First-principles data

LAK ΔSCF on r2SCAN geometries gives the metal atom (of those within 4 Å) whose 1s level changes most at an O vacancy (charge +2) in amorphous oxide of Ga and Zn in the atomic ratio 5:1 (remark: not checked against measurements; a learned potential made the glass; some sites include a lasting rearrangement of the glass) a Ga 2p XPS BE shift variability between sites where the probed atom is Ga (1 SD, n = 28) of 0.31 eV.

r²SCAN gives grain boundary diffusion of Ga along the Σ5 (310)[001] symmetric tilt grain boundary in fcc Rh (remark: this method missed its lab check; may depend on the cell's width) an E<sub>m</sub>(Ga_i) along [001], interstitial or interstitialcy of 1.49 eV.

r2SCAN ΔSCF on r2SCAN+rVV10 geometries gives a surface O atom (bonded to H and Si, and to Ga of the adsorbate; donating an H bond to O; level with the adsorbate-free surface's top heavy atom) beside intact adsorbed Ga(iPr)3 on silanol-terminated SiO<sub>2</sub> (α-cristobalite, (101) face) with 4.9 single ≡Si–OH sites per nm² (adsorbed at an areal density of 0.61/nm²) (remark: its lab check passed, but had no case like this) an O 1s binding energy (referenced to the vacuum level of the adsorbate-free surface, calibrated to one measured line) of 538.69 eV, an O 1s binding energy shift relative to the substrate peak of 0.71 eV, an initial-state O 1s chemical shift referenced to the substrate signal of 0.68 eV and a screening component of the substrate-referenced oxygen 1s binding-energy shift of 0.03 eV.

G0W0@ωB97X-D3(BJ)//ωB97X-D3(BJ) predicts that gaseous TiF4(SMe2) (name: (dimethyl sulfide)tetrafluorotitanium) (remark: not checked against measurements) has a vertical ionization energy from occupied level 13 (counted from the HOMO, degenerate levels as one) of 16.1 eV, a vertical ionization energy from occupied level 14 (counted from the HOMO, degenerate levels as one) of 16.4 eV, a vertical ionization energy from occupied level 15 (counted from the HOMO, degenerate levels as one) of 20.6 eV, a vertical ionization energy from occupied level 16 (counted from the HOMO, degenerate levels as one) of 23.8 eV, a vertical ionization energy from occupied level 17 (counted from the HOMO, degenerate levels as one) of 26.1 eV and a vertical ionization energy from occupied level 18 (counted from the HOMO, degenerate levels as one) of 35.7 eV.

LAK on r2SCAN geometries predicts that an O atom (neighbours Ga at 1.80 Å (which has 4 O), Zn at 1.89 Å (4 O), Zn at 1.95 Å (3 O); 2.41 Å from the defect) at an O vacancy holding one H (charge +1; as H on metal; the missing O was bonded to 1 In, 1 Ga and 1 Zn; nearest metals Ga at 2.1 Å, Zn at 2.1 Å, In at 2.7 Å, Ga at 2.7 Å and Zn at 3.1 Å) in amorphous In-Ga-Zn oxide (In:Ga:Zn = 1:4:1) (remark: such values missed their lab check; a learned potential made the glass; the sign means little, as η is near 1) has a ¹⁷O quadrupolar coupling constant C_Q of 3.87 MHz and an EFG asymmetry parameter η of 0.93.

HSE06 gives interstitial hydrogen paired with magnesium on the boron site in hexagonal boron nitride (at the measured lattice, charge +1, spin 1/2, about C1 symmetry, nucleus: N with 2 B at 1.44 Å and 1 Mg at 2.00 Å, with the most spin) a p-orbital spin population in the atom's PAW sphere of 0.406 electrons.

r2SCAN ΔSCF predicts that silicon on the indium site paired with oxygen on the phosphorus site in indium phosphide (charge +2, atom: Si with 1 O at 1.63 Å and 3 P at 2.30 to 2.35 Å, part of the defect) (remark: such values missed their lab check; one k-point can split like atoms by about 0.3 eV; the frozen core may make Si's shifts 10 to 20% too large) has a Si 2p BE shift referenced to the silicon-on-indium defect with charge +1 of 0.31 eV, an initial-state contribution to the Si 2p core-level shift relative to substitutional Si on the In site in charge state +1 of 0.02 eV and a final-state relaxation contribution to the Si 2p BE shift (reference: Si on the In sublattice at charge +1) of 0.29 eV.

r2SCAN+rVV10 on rev-vdW-DF2 geometries gives an ordered monolayer of the alkyne C12H5F17 (R-C≡CH → RCC* + ½ H2, R = 1H,1H,2H,2H-perfluorodecyl) on bare Ir(111) (remark: this kind of calculation missed its lab check) a packing density with the lowest energy per molecule among 2.24, 2.62 and 3.14 of 2.62 molecules/nm².

r2SCAN-D4//ωB97X-D3(BJ) predicts that InCp + N<sub>2</sub>H<sub>4</sub> → In(NH<sub>2</sub>NH) + CpH (gas phase) (remark: the same calculation in ωB97M-V missed its lab check on activation energies; the saddle lies below the separated products) has a ΔH‡ (298 K, singlet path, vs. separated reactants) of 82.9 kJ mol⁻¹.

r2SCAN with HSE06 band edges + a polaron self-interaction correction predicts that strontium on the yttrium site in Al<sub>3</sub>N<sub>4</sub>Y (Cm) (chemically ordered alloy) (remark: the host's gap may be too narrow; this method missed its lab check) has an ε(0/-1) − E<sub>v</sub> of 1.18 eV and an E<sub>c</sub> − ε(0/-1) of 2.53 eV.

r²SCAN predicts that interstitial O in amorphous In-Ga-Zn oxide (In:Ga:Zn = 4:1:1) (at a site where it rests at charge 0 as a peroxide ion, with O bonded to Ga at 2.00 Å, In at 2.26 Å, Zn at 2.30 Å, and O bonded to Zn at 1.99 Å, Ga at 2.03 Å, In at 2.28 Å) (remark: a learned potential made the glass; not checked against measurements, and a related check on crystals missed; the RPA puts such levels lower in energy; one site in one model; includes a lasting rearrangement of the glass) has an E<sub>c</sub> − ε(0/-2) of 0.85 eV.

PBEsol predicts that a 4-atom Nb cluster on monolayer MoTe2 (lowest form found, unreacted with the surface) (remark: the same calculation in r2SCAN+rVV10 missed its lab check; rests on an intact structure that is metastable against reacting with the surface) has a binding energy per atom relative to isolated adatoms (positive = bound) of 2.22 eV, a binding energy of one atom to the rest of the adsorbed cluster, relative to an isolated adatom (positive if bound) of 3.05 eV and an E_2 + E_2 − E<sub>N</sub> (adsorbed clusters, N the total number of atoms) of 4.29 eV.

HSE06 gives interstitial O near the interface of orthorhombic Hf0.5Zr0.5O2(100) on amorphous SiO2 (3.0 Å into the orthorhombic Hf0.5Zr0.5O2 from interface 2, bonded to 1 Hf + 2 Zr at charge +1, bonded to 1 Hf + 2 Zr at charge -2) (remark: one site in one model; shallow levels aren't counted; includes a wider rearrangement of the stack; the defect moves or rebonds away from this site; its depth differs with its charge) a stable charge state (E<sub>F</sub> at VBM of orthorhombic Hf<sub>0.5</sub>Zr<sub>0.5</sub>O<sub>2</sub>) of 1 e and a thermodynamically stable charge state at E<sub>F</sub> = E<sub>CBM</sub> of orthorhombic Hf<sub>0.5</sub>Zr<sub>0.5</sub>O<sub>2</sub> of -2 e.

DD-PBE0 on HSE06 geometries predicts that zirconium on the aluminum site paired with magnesium on the aluminum site in alpha-alumina (charge +1, spin 1/2, about C1 symmetry, nucleus: Zr with 6 O at 1.98 to 2.18 Å, part of the defect, 4.33 Å from the atom with the most spin) (remark: the isotropic part lacks core polarization) has a b(⁹¹Zr) (axial hf coupling, A∥ = a + 2b) of -0.25 MHz.

r²SCAN predicts that wurtzite ZnS with Ca on 41.7% of the cation sites (stress-free, one quasi-random Zn28Ca20S48 cell, single domain) (remark: not checked against measurements) has a clamped-film piezoelectric coefficient d33,f along c of 19.75 pm/V.

HSE06 gives carbon on the oxygen site in HZO (Pc) (O site, 2 Hf + 2 Zr neighbours at a mean 2.19 Å, net moment 1 μB at charge +3 and 0 μB at charge +2) (remark: it has rearranged away from the named sites; such values missed their lab check) a relaxation energy in charge state +3, from the equilibrium geometry of charge state +2 of 1.16 eV, a HR factor, q = +3, starting at the q = +2 geometry of 34, an effective harmonic phonon energy of the q = +3 potential energy curve in the +3/+2 configuration coordinate diagram of 28 meV, a relaxation energy in charge state +2, from the equilibrium geometry of charge state +3 of 1.09 eV, a HR factor, q = +2, starting at the q = +3 geometry of 34 and an effective harmonic phonon energy of the q = +2 potential energy curve in the +3/+2 configuration coordinate diagram of 27 meV.

HSE06 on r2SCAN geometries predicts that an O atom (bonded to 3 In and 1 Ga; 2.88 Å from the defect) at an O vacancy holding one H (charge +1; as H on metal; the missing O was bonded to 1 In, 1 Ga and 1 Zn; nearest metals Ga at 1.8 Å, In at 2.1 Å, Zn at 2.3 Å, Ga at 3.1 Å and In at 3.7 Å) in amorphous 3:2:1 indium-gallium-zinc oxide (remark: such values missed their lab check; a learned potential made the glass; the sign means little, as η is near 1) has a ¹⁷O quadrupolar coupling constant C_Q of 1.69 MHz.

RPBE+D4 gives Ta at the coincidence interface of Mo(110) with two sheets of graphene (one solute atom per 1.12 nm², matched at 16:22 surface cells, rotated by 6.2°, graphene strained by -0.1% and -2.6%) (remark: the same calculation in r2SCAN missed its lab check; an idealized interface, with no sites tried inside the graphene; its dispersion energy is unsure; its electronic state is unsure) a Rice-Wang change in work of separation per solute atom, solute on the Mo fracture surface (negative if embrittling) of -0.25 eV.

PBEsol ΔSCF on HSE06 geometries gives an added F atom (bonded to 2 Al at 1.78 to 2.00 Å with an angle of 110°; 1.4 Å into the amorphous Al2O3 from the interface) at a regular As-As bond with added F (charge -1; 0.2 Å into the In0.5Ga0.5As from the interface) in a stack of Al<sub>2</sub>O<sub>3</sub>/As-terminated In<sub>0.5</sub>Ga<sub>0.5</sub>As(001) (remark: atoms' shifts narrowly missed their lab check; one small model of the interface; the alloy is an ordered stand-in; the passivant doesn't stay bonded at the defect) a F 1s line position on the binding-energy scale (In<sub>0.5</sub>Ga<sub>0.5</sub>As VBM at zero, calibrated to one measured line) of 685.83 eV.

PBEsol on HSE06 geometries predicts that Al on La's site next to a vacancy of O in hexagonal La2O3 (P-3m1) (charge +1, spin 1/2, on the O site with 6 La at a mean 2.73 Å, about Cs symmetry, nucleus: La with 6 O at 2.32 to 2.70 Å, 4.15 Å from the atom with the most spin, mean of 2 alike) has a spin density integrated over the atom's Voronoi cell of 0.106 electrons.

HSE06 predicts that scandium on the hafnium site paired with magnesium on the hafnium site in hafnium oxide (Pca2<sub>1</sub>) (charge 0, spin 1/2, about C1 symmetry, nucleus: O with 3 Hf at 2.05 to 2.26 Å, 2.48 Å from the atom with the most spin) (remark: a lower, rearranged state exists; the electron may be partly the host's own; the sign means little, as η is near 1) has an e²qQ/h for ¹⁷O of 2.29 MHz and an EFG asymmetry parameter η of 0.92.

LAK on r2SCAN geometries predicts that an O atom (of a hydroxyl; neighbours Ga at 1.91 Å (which has 5 O), Ga at 1.96 Å (5 O); H at 0.986 Å; 0.99 Å from the defect) at interstitial H (charge -1; as a hydroxyl; nearest metals Ga at 2.4 Å, Ga at 2.5 Å, Ga at 2.5 Å, Ga at 2.7 Å and Ga at 2.8 Å) in amorphous In-Ga oxide (In:Ga = 1:5) (remark: such values missed their lab check; a learned potential made the glass; metals trap two of the electrons, and in HSE06 such forms are almost never as stable as charge +1) has a ¹⁷O quadrupolar coupling constant C_Q of 6.62 MHz and an EFG asymmetry parameter η of 0.63.

G0W0 from r2SCAN + r2SCAN relaxation energies gives Au on Si's site in Si2CN4 (Aea2) (remark: spin-orbit coupling matters here, and is left out; less sure for a partly filled d or f shell; an unsure finite-size correction; the host's gap may be too narrow; not converged with the cell's size; not checked against measurements) an ε(-2/-3) − E<sub>v</sub> of 4.39 eV.

PBEsol on HSE06 geometries predicts that a vacant aluminum site paired with gallium on the aluminum site in aluminum nitride (charge -2, spin 1/2, about Cs symmetry, nucleus: Al with 4 N at 1.86 to 1.90 Å, 1.86 Å from the atom with the most spin, mean of 2 alike) (remark: the isotropic part lacks core polarization) has an isotropic component of the aluminum-27 hyperfine interaction of -22.0 MHz and a ²⁷Al dipolar hyperfine coupling b (A<sub>∥</sub> = a<sub>iso</sub> + 2b) of 1.00 MHz.

PBEsol on rescaled r2SCAN geometries predicts that Cl trapped at a vacancy of Ni in Ni2Si (Pnma) (the lowest of the inequivalent Ni sites, Cl next to 8 Ni, one Si atom moved from its own site to a site of Ni, including the vacancy's formation, Cl taken from HCl with release of H2, removed Ni referred to the pure element) (remark: not checked against measurements) has an E<sub>sol</sub> (no ZPE) of 5.61 eV and a ZPE-corrected solution energy (ZPE from r2SCAN) of 5.60 eV.

PBEsol on rescaled r2SCAN geometries predicts that interstitial chlorine in AlCTi<sub>2</sub> (P6<sub>3</sub>/mmc) (Cl absorbed from Cl<sub>2</sub> gas into its preferred site, coordinated to 2 Ti and 3 Al) (remark: not checked against measurements) has an E<sub>sol</sub> (no ZPE) of 0.58 eV and a ZPE-corrected solution energy (ZPE from r2SCAN) of 0.62 eV.

LAK on r2SCAN geometries predicts that an O atom (bonded to 2 Ga and 1 Zn; 3.56 Å from the defect) at an O vacancy (charge 0; the missing O was bonded to 1 In, 1 Ga and 2 Zn; nearest metals In at 1.6 Å, Ga at 1.9 Å, Zn at 2.1 Å, Zn at 2.1 Å and Zn at 3.5 Å) in amorphous 1:3:6 indium-gallium-zinc oxide (remark: such values missed their lab check; a learned potential made the glass) has a ¹⁷O quadrupolar coupling constant C_Q of 3.88 MHz.

HSE06 gives a Ga vacancy near the interface of SiO2 on the polar faces of GaN (3.9 Å into the GaN from interface 2, the N face, (000-1), of GaN against SiO2, at a site bonded to 4 N) (remark: one site in one model; not converged with the cell's size; an unsure charge correction; this method missed its lab check) a Hubbard U of the defect level, U_eff, with q = -2 as the middle charge state of 0.31 eV.

PW6B95-D3(BJ)//ωB97X-D3(BJ) gives gas-phase ligand exchange between HfCl<sub>4</sub> and Ga(CH<sub>3</sub>)<sub>3</sub> to form Hf(CH<sub>3</sub>)Cl<sub>3</sub> and Ga(CH<sub>3</sub>)<sub>2</sub>Cl (remark: not checked against measurements) a ΔH<sub>rxn</sub> at 298 K of 33.7 kJ mol⁻¹.

r2SCAN molecular dynamics gives one impact of a neutral 50 eV Ar atom on Br/Si(100)-(2×1) (two Br per dimer, one on each atom) (θ = 0°, impact point 0.1 Å from the uppermost Si atom, impact parameter 0.77 Å to an Br at +2.1 Å and 0.10 Å to an Si at 0 Å relative to the top, T<sub>s</sub> = 0 K, depth positive below the highest host atom, negative above) (remark: one trajectory, not a mean) a ΔPE at 24.8 fs of 13.01 eV, a ΔPE at 31.5 fs of 5.67 eV, a ΔPE at 56.5 fs of 6.10 eV, a ΔPE at 83.8 fs of 18.13 eV, a ΔPE at 118.8 fs of 20.26 eV and a ΔPE at 148.8 fs of 26.72 eV.

HSE06 predicts that carbon on the oxygen site paired with aluminum on the zirconium site in m-zirconia (minimum-energy configuration at every charge state) (remark: the supercell may bias an open shell's anisotropy; not checked against measurements) has a change in defect formation energy at -1.5% volumetric strain under hydrostatic deformation, charge state +2, Fermi level at the VBM of 18 meV, a change in defect formation energy at +1.5% volumetric strain under hydrostatic deformation, charge state +2, Fermi level at the VBM of -42 meV, a ΔE<sub>form</sub> (-2% biaxial strain, (001) plane, q = +2, E<sub>F</sub> at VBM) of 32 meV, a ΔE<sub>form</sub> (+2% biaxial strain, (001) plane, q = +2, E<sub>F</sub> at VBM) of -205 meV, a ΔE^f (q = +2, E<sub>F</sub> = E<sub>v</sub>, σ ∥ [100], ε = -1%) of 36 meV and a ΔE^f (q = +2, E<sub>F</sub> = E<sub>v</sub>, σ ∥ [100], ε = +1%) of -48 meV.

HSE06 predicts that oxygen on the fluorine site in calcium fluoride (Fm-3m) (total magnetic moment 1 μB for q = +2 and 0 μB for q = +1) (remark: such energies were too low in their lab check) has a photon energy of vertical emission on electron capture at charge +2, if radiative of 5.97 eV and a vertical absorption energy for exciting a valence band electron to the defect at charge +2 of 3.47 eV.